compound & symmetry & functional & result \\
\hline
Ag4Al8Y & C2/m & DFT (LDA) & density of states within about 0.4 eV of the Fermi level 0.308 states/eV per atom \\
Cu4Si4Ti3 & Immm & PET-OMAD-S (machine-learned potential) & bulk modulus 146 GPa \\